Within MS1, hexagonal tripotassium bismuthide (0001) (P6₃/mmc) (16.3 Å thin film) is found to have an electron affinity χ of 1.9 eV.
Within DFT (PBEsol), orthorhombic ZnInNO (Pca2₁) is found to have a strong-absorption onset (α = 10 μm⁻¹) of 1.849 eV, a reflectivity at 589 nm of 19.37 %, a refractive index at 589 nm of 2.408, an optical extinction coefficient at a wavelength of 589 nm of 0.576, a refractive index at 193 nm of 1.853 and an optical extinction coefficient at a wavelength of 193 nm of 1.199.
Within r2SCAN meta-GGA, rhombohedral NiGaF₆ (10-10) (R-3) (5.6 Å thin film) is found to have a mean NN distance of 1.775 Å, a z_max − z_min of the slab's atomic positions of 6.390 Å and a minimum atomic pair distance r_min of 1.704 Å.
monoclinic ordered In₀.₈Ga₀.₂P₀.₄As₀.₆ (100) (C2) (4.7 Å thin film) was studied in r2SCAN meta-GGA, where its mean NN distance equals 2.472 Å, its z_max − z_min of the slab's atomic positions equals 4.135 Å and its minimum atomic pair distance r_min equals 2.300 Å.
Within TASK, cubic RuCo₂Al (110) (Fm-3m) (6.1 Å thin film) is found to have a N(E) within ~0.2 eV of EF of 0.714 states/eV per atom, a spin polarization near the Fermi level of -50.24 % and a max. atomic spin moment ms of 1.821 Bohr magnetons.
Cl at the S position (Cl_S) in 1T-vanadium(IV) sulfide (P-3m1) (1 out of 18) was studied in PET-OMat-S (machine-learned potential) (remark: doubtful: it includes the strain energy of another functional's geometry), where its ΔE_sub equals -1.1 eV.
Within DFT (PBEsol), monoclinic Lu₂Cu₂O₅ (C2/m) is found to have a N(E) within ~0.4 eV of EF of 0.242 states/eV per atom.
Within r2SCAN meta-GGA, TaCo2Ga (Fm-3m) is found to have a N(E) within ~0.2 eV of EF of 0.192 states/eV per atom, a mean Fermi speed of 5.024 10⁵ m/s, a spin polarization near the Fermi level of 99.81 % and a max. atomic spin moment ms of 1.135 Bohr magnetons.
Within evGW0@r²SCAN, Bi substituting for Se in CuAl2AsSe2 (I-4m2) (1 in 10) is found to have a calculated ε(lowest unoccupied) − ε(highest occupied) of 0.627 eV.
Within r2SCAN meta-GGA, Hg at the Ga position (Hg_Ga) (next to 8 Ir and 4 V) in monoclinic VIr₄Ga₃ (C2/m) (1 out of 12) (remark: doubtful) is found to have a ΔE_sub of 2.3 eV.
Within DFT (PBEsol), the (110) surface of NbIrCuAl (F-43m) (4.3 Å film) is found to have an electron work function of 4.5 eV.
orthorhombic CrCo₅ (Amm2) was studied in r2SCAN meta-GGA (remark: doubtful), where its N(E) within ~0.2 eV of EF equals 0.853 states/eV per atom, its spin polarization near the Fermi level equals -35.54 % and its max. atomic spin moment ms equals 1.824 Bohr magnetons.
Ta substituting for Sc in Heusler ScPd2Sn (Fm-3m) (1 in 8) was studied in SevenNet-l3i5 (machine-learned potential), where its ΔE_sub equals 1.9 eV.
Within DFT (PBEsol), the (100) surface of Pd4Au3Al (I4/mmm) (4.1 Å film) is found to have a γ_surf of 1.5 J/m2.
monoclinic Ni₈Cu₃ (C2/m) was studied in PET-OMat-S (machine-learned potential), where its average volume per atom equals 11 Å3/atom.
rhombohedral SrRhF₆ (11-20) (R-3m) (10.8 Å thin film) was studied in HISS (remark: doubtful: this k-mesh is coarse for a metal), where its IP equals 10.4 eV.
tetragonal U₂W (100) (I4/mmm) (5.1 Å thin film) was studied in r2SCAN meta-GGA, where its electron work function equals 3.2 eV.
Within MACE-MPA-0 (machine-learned potential), a neutral C interstitial in MnCo7 (Fm-3m) (32-atom cell, Co-rich) is found to have a formation energy of 0.7 eV.
Within r2SCAN meta-GGA, orthorhombic PtPdSi (Amm2) is found to have a N(E) within ~0.2 eV of EF of 0.204 states/eV per atom.
tetragonal copper iron tin sulphide (I-42m) was studied in HSE06 hybrid DFT (remark: not the ground state), where its max. atomic spin moment ms equals 3.381 Bohr magnetons.
Within DFT (PBEsol), Bi at the Te position (Bi_Te) (site 1 of 2) in tetragonal ordered BeSe₀.₂₅Te₀.₇₅ (P-4m2) (1 out of 24) is found to have a calculated widest gap in the density of states around EF of 1.452 eV and a calculated ε(lowest unoccupied) − ε(highest occupied) of 0.000 eV.
Within vdW-DF3-opt2, orthorhombic Sc₆FeZn₅ (001) (Immm) (20.6 Å thin film) is found to have an electron work function of 4.0 eV.
Within r2SCAN meta-GGA, Sn at the Al position (Sn_Al) (site 2 of 4) in rhombohedral Hf₃WAl₈ (R3m) (1 out of 32) is found to have a unit cell dimension a of 5.185 Å, a lattice parameter c of 25.59 Å, an avg. dopant–NN distance (6 neighbors) of 2.703 Å and a ΔV_atom/V_atom of 0.923 %.
A neutral Co-on-Fe antisite defect (Co_Fe) (next to 8 Fe) in rhombohedral Fe₆CoNi (R-3m) (supercell of 32 atoms) was studied in r2SCAN meta-GGA, where its average outward relaxation of the first-neighbor shell around the defect equals -0.002 Å and its largest displacement of a host atom equals 0.006 Å.
niobium gallium carbide MAX phase was studied in HISS, where its N(E) within ~0.4 eV of EF equals 0.297 states/eV per atom.
tetragonal TaIrNiZn (I-4m2) was studied in DFT (PBEsol), where its ΔHf equals -0.4 eV per atom.
hexagonal MnSn (10-10) (P6/mmm) (12.3 Å thin film) was studied in r2SCAN meta-GGA, where its N(E) within ~0.2 eV of EF equals 0.658 states/eV per atom, its spin polarization near the Fermi level equals -26.43 % and its max. atomic spin moment ms equals 3.642 Bohr magnetons.
A neutral missing S atom (v_S) (site 2 of 3) in trigonal ordered W₀.₇₅Mo₀.₂₅S₀.₇₅Se₁.₂₅ (P3m1) (36-atom host supercell, chemical potentials taken from the elemental phases) was studied in optB88-vdW (remark: doubtful: it includes the strain energy of another functional's geometry), where its formation energy equals 3.7 eV.
Within DFT (PBEsol), a neutral missing In atom (v_In) (site 1 of 2) in trigonal ScIn₄GaN₆ (P3) (supercell of 36 atoms) is found to have a total spin moment ms of the cell of 3 Bohr magnetons and a max. atomic spin moment ms of 0.559 Bohr magnetons.
Within r2SCAN meta-GGA, the (100) surface of K2HgSeTe (P21/m) (15.9 Å film) is found to have an IP of 4.0 eV.
Within HSE06 hybrid DFT, a neutral missing Ga atom (v_Ga) (4-fold site) in tetragonal Ba₂Ga₃Al₄Ge (P-4m2) (supercell of 40 atoms) is found to have a N(E) within ~0.4 eV of EF of 0.240 states/eV per atom.
A neutral H interstitial in Nb10Ga3Sn3 (P1) (32-atom cell) was studied in r²SCAN+SOC, where its N(E) within ~0.4 eV of EF equals 0.562 states/eV per atom.